Simulation summary

Calculations on TiNbWN3 (Cm) with DFT (PBEsol) yield a ΔEf of -1.26 eV per atom.

Calculations on CuNiSb (P4/nmm) with r2SCAN+rVV10 yield a ΔEf of -0.10 eV per atom.